DFT results

At the r2SCAN-D4//ωB97X-D3(BJ) level, gas-phase Ti(CH3CH(CH3)O)4 + HCl → Ti(CH3CH(CH3)O)3Cl + CH3CH(CH3)OH (remark: the same calculation in ωB97M-V missed its lab check on transition metals' reaction enthalpies) shows a ΔH_rxn at 298 K of -30.6 kJ/mol.